{"formula": "PrLuAgZn", "sg": "#99", "xc": "SevenNet-l3i5 (machine-learned potential)", "formation energy [eV per atom]": -0.32}
{"formula": "NaCuAs", "sg": "#194", "xc": "GGA-PBE", "formation energy [eV per atom]": -0.21}
{"formula": "W2S3Te", "sg": "P3m1", "xc": "PBE+rVV10L", "remark": "doubtful: it includes the strain energy of another functional's geometry", "formation energy [eV per atom]": -0.62}
{"formula": "TiNbAl6", "sg": "#65", "xc": "GGA-PBEsol", "formation energy [eV per atom]": -0.42}
{"formula": "Pb7S4Se3", "sg": "R-3m", "case": "R-3m order with 43% unlike pairs", "xc": "SCAN", "remark": "doubtful: it includes the strain energy of another functional's geometry", "formation energy [eV per atom]": -0.61}
{"formula": "InGa2Al2Sb5", "sg": "Imm2", "xc": "GGA-PBE", "formation energy [eV per atom]": -0.15}
{"formula": "Rb3VSe4", "sg": "I-42m", "xc": "PET-OMat-S (machine-learned potential)", "formation energy [eV per atom]": -0.97}
{"formula": "SmNiCu4Al7", "sg": "#44", "xc": "GGA-PBE", "formation energy [eV per atom]": -0.38}